Simulation summary

Calculations on an O atom (bonded to 1 In, 1 Ga and 1 Zn at 1.83 to 2.06 Å) in a-InGaZnO4 (cooling rate 3 K/ps) (defect-free, quenched sample 3) with LAK on r2SCAN geometries (remark: such values missed their lab check; a learned potential made the glass) yield a ¹⁷O quadrupolar coupling constant C_Q of 4.42 MHz.